Calculated properties

## zirconium trialuminide (I4/mmm, no. 139), suspended (110)-oriented film, 0.71 nm in thickness,, D0_23, 5-layer slab, both surfaces Al-terminated, T = 300 K, transport along [1$\bar{1}$$\bar{1}$]
DFT-r2SCAN results
remark: not checked against measurements
ballistic conductance per unit width: 4.38 G₀/nm
Sharvin conductance per unit cross section G$_{Sh}$/A: 0.480 ×10¹⁵ S/m²
ballistic conductance per area normalized to the bulk value: 1.53
fraction of bulk conductivity at the same constant scattering time: 1.29

## baddeleyite-type hafnium oxide, yttrium at the hafnium position paired with fluorine at an interstitial site, lowest-energy structure taken separately for each charge
DFT-r2SCAN results
remark: not checked against measurements
lowest principal elastic dipole moment at charge -2 and E$_F$ = E$_v$ (positive sign: defect expands the lattice): 10.0 eV
intermediate principal double-force moment of the defect (elastic dipole, positive = expansive), charge -2, Fermi level at the top of the valence band: 13.4 eV
maximum principal elastic dipole, charge -2, E$_F$ − E$_{VBM}$ = 0 (positive for expansion): 18.8 eV

## Ru(0001)/w-Al$_{0.67}$Sc$_{0.33}$N(0001)/Ru(0001) junction in short circuit, 8 cation planes thick, ordered alloy with zigzag chains of the rarer cation, hcp Ru strained to fit the film, abrupt single-domain model, with 1/3 N added for each outermost cation at its top interface, polarized toward the top interface, planes counted from the interface that the polarization points away from
r²SCAN+rVV10 results
remark: not checked against measurements
polar cation–anion off-centring along the film normal in cation layer 7: 0.51 Å
polar cation–anion off-centring along the film normal in cation layer 8: 0.56 Å

## amorphous gallium zinc oxide with an atomic Ga:Zn ratio of 1:1, O atom (bonded to 2 Ga and 1 Zn; 3.52 Å from the defect) at an O vacancy (charge +2; the missing O was bonded to 4 Zn; nearest metals Zn at 2.3 Å, Zn at 2.5 Å, Zn at 2.7 Å, Zn at 2.7 Å and Ga at 3.3 Å)
DFT-r2SCAN results
remark: not checked against measurements; a learned potential made the glass; without the cell's charged background, about 0.2 eV higher per unit of positive charge; with the core hole its sign may differ
initial-state O 1s core-level shift (CLS) from the mean O binding energy in the defect-free film: 0.03 eV
O 1s binding energy shift in the initial-state approximation, relative to the same atom without the defect: -0.10 eV

## Co substituting for Sc at the coincidence interface of Al3Sc(111) with two sheets of graphene, one solute atom per 0.87 nm², matched at 3:16 surface cells, rotated by 30°, graphene strained by 1.8% and 1.8%
r²SCAN+rVV10 results
remark: not checked against measurements; an idealized interface, with no sites tried inside the graphene
ΔE$_{seg}$ for the lowest-energy segregation site, bulk Al$_3$Sc substitutional reference (negative = attractive): -0.77 eV

## gas-phase ligand exchange via proton transfer In(CH$_3$)$_3$ + CH$_3$C(O)OH → In(CH$_3$C(O)O)(CH$_3$)$_2$ + CH$_4$
transition-state theory with Eckart tunneling on CCSD(T)//ωB97X-D3(BJ) results
remark: the same calculation in ωB97M-V missed its lab check on rates; overstated, as the saddle lies below the reactants; its basis overbinds saddles with such heavy atoms, so the barrier is probably too low
log₁₀ of the second-order rate constant (cm³ molecule⁻¹ s⁻¹) in the infinite-pressure limit at 100 °C: -11.2
log₁₀ of the second-order rate constant (cm³ molecule⁻¹ s⁻¹) in the infinite-pressure limit at 200 °C: -12.0
log₁₀ of the second-order rate constant (cm³ molecule⁻¹ s⁻¹) in the infinite-pressure limit at 300 °C: -12.5
log₁₀ of the second-order rate constant (cm³ molecule⁻¹ s⁻¹) in the infinite-pressure limit at 400 °C: -12.8

## fluorinated α-Al$_2$O$_3$(0001) with 10.2 F/nm², ligand transfer F* + GaCl3 → Cl* + GaFCl2, which hands Cl to a top Al atom (originally bonded to 2 O and 2 F), surface unit cell of 1.37 nm²
HSE06-D3(BJ)//r²SCAN+rVV10 results
remark: not checked against measurements; the starting site has a lower form
energy of the deepest minimum found relative to the separated reactants: -1.25 eV
ΔE (most strongly bound state found → separated products): 1.76 eV

## bixbyite indium oxide (Ia$\bar{3}$, no. 206), magnesium at the indium position paired with zirconium at the indium position, charge +1, spin 1/2, on the In site with 6 O at a mean 2.18 Å and the In site with 6 O at a mean 2.19 Å, about C1 symmetry, nucleus: Mg with 6 O at 2.12 to 2.20 Å, part of the defect, 2.19 Å from the atom with the most spin
PBEsol on HSE06 geometries results
remark: the isotropic part lacks core polarization
isotropic part of the ²⁵Mg hyperfine tensor: 1.77 MHz
²⁵Mg axial hyperfine parameter b (A∥ = a + 2b): -0.15 MHz

## dissociation of adsorbed SiH$_3$Cl into SiH$_3$* and Cl* on the Ni/Si-terminated (111) surface of NiSi at a Cp precoverage of 1.9 nm⁻², 1.54 nm² surface supercell
harmonic transition-state theory on rev-vdW-DF2 results
remark: this method missed its lab check on clean surfaces' barriers
log10 of the reverse rate coefficient in s⁻¹ per surface site at 300 °C, for unit coverages of the reacting species: -1.4
log10 of the reactive sticking coefficient at 300 °C, neglecting site blocking by the layer: -1.0

## Al replacing Ga near the interface between pseudomorphic Al$_{0.25}$Ga$_{0.75}$N and the GaN(0001) substrate, interface 2: N-polar GaN(000$\bar{1}$) against Al$_{0.25}$Ga$_{0.75}$N, site 4.2 Å into GaN with 4 N neighbours
DFT-r2SCAN results
remark: one site in one model; shallow levels aren't counted
charge state stable throughout the band gap of GaN: 0.00 e

## reaction Ti(N(CH3)2)2Cl2* → Ti(N(CH3)2)Cl2* + N(CH3)2* on Al-terminated γ-TiAl(110) precovered with 3.7 N(CH3)2 per nm², 1.37 nm² surface supercell
rev-vdW-DF2 results
remark: this method missed its lab check on clean surfaces' barriers; the layer rearranges into a higher form than its reference, and a lower one may exist
activation energy (E$_a$) relative to the adsorbed reactant state: 2.55 eV
E$_{TS}$ − E(gas-phase reactant): 1.96 eV

## hydrogenated a-SiCN containing 21 atom % H (Si$_{46}$N$_{32}$C$_{26}$H$_{28}$ supercell), reaction Si-N + H2 → Si-H + H-N of one molecule with one Si-N bond, transition state for attack at the Si of one SiN4 unit, on a typical 1.79 Å bond whose leaving N is shared by 3 Si at 115° and 124° to it
r²SCAN+rVV10 results
remark: the glass is a bond-switching model
Bader charge on the attacked Si atom: 2.95 e
atoms-in-molecules (AIM) net charge of the leaving nitrogen: -2.13 e
atoms-in-molecules (AIM) net charge of the molecule's attacking hydrogen: -0.49 e
Bader charge of the transferred hydrogen: 0.32 e

## amorphous SiOₓ with x = 1.75 (modelled as Si40O70), reaction Si-O + HBr → Si-Br + H-O of one molecule with one Si-O bond, at one 1.62 Å bond picked as typical, with the attacked Si bonded to 4 O, and the leaving O to 2 Si at an angle of 127° to the bond, with the molecule beside it, before it reacts
r²SCAN+rVV10 results
remark: the glass is a bond-switching model
interatomic distance from the attacked Si center to the leaving-group O: 1.62 Å
distance of the molecule's bromine atom from the attacked silicon atom: 4.47 Å
distance of the transferred hydrogen atom from the molecule's bromine atom: 1.43 Å
interatomic distance between the departing O and the migrating H: 2.46 Å

## molecular O$_2$ at an interstitial site in a-InGaZnO$_4$ generated with a cooling rate of 270 K/ps, averaged over sites lining the voids
HSE06 (relaxed in HSE06) + transition-state theory with r²SCAN prefactors results
remark: a learned potential made the glass; not checked against measurements; it may sooner change its charge at most sites; a lower hop is often missed; one hop doesn't show how mobile it is
common logarithm of the O$_2$ jump rate over the lowest barrier, per second, 100 °C, charge state 0: -9.7
common logarithm of the O$_2$ jump rate over the lowest barrier, per second, 250 °C, charge state 0: -3.5
common logarithm of the O$_2$ jump rate over the lowest barrier, per second, 400 °C, charge state 0: -0.1

## β-Si$_3$N$_4$(0001) with 6.0 NH$_2$/nm² and 6.0 NH/nm², band of the umbrella of CH3 bonded to O (2 modes per cell) at the reacting site after the step N-H* + SiPh(OMe)3 → N-SiPh(OMe)2* + MeOH, 1.5 nm² supercell
rev-vdW-DF2 results
remark: such values missed their lab check in r2SCAN+rVV10; the product may have lower forms
intensity-weighted mean harmonic frequency: 1425 cm-1

## O_i defect in amorphous In-Zn oxide, cation ratio In:Zn = 2:1, mean over 3 sites with 3 In + 1 Zn around the defect's anion
DFT-HSE06 results
remark: a learned potential made the glass; not checked against measurements; it may sooner change its charge at most sites; a lower hop is often missed
lowest single-hop barrier (charge -2, the spare oxide ion moves on): 0.81 eV